PBEsol+DMFT predicts that Ru4CoNi2 (space group Fmm2) has a largest local d moment surviving at long times in the paramagnet of 0.470 μB, a largest instantaneous d-electron local moment of 1.595 μB and a quasi-particle mass in units of the bare band mass of 1.540.